First-principles data

Within r²SCAN molecular dynamics, one impact of a neutral 5 eV F atom on Br-passivated 2×1 Si(100) surface with each dimer atom capped by a single Br (straight down the normal, aimed 0.93 Å off the Br atom sitting 2.1 Å above the top and 0.70 Å off the Si atom at the top, slab at 0 K, depth measured downward from the host's highest atom, negative above) (remark: one trajectory, not a mean) is found to have a projectile depth at 48.7 fs of -2.99 Å, a projectile depth at 58.9 fs of -2.94 Å, a projectile depth at 79.7 fs of -2.84 Å, a projectile depth at 96.3 fs of -3.04 Å, a projectile depth at 110.6 fs of -3.58 Å and a projectile depth at 138.8 fs of -4.66 Å.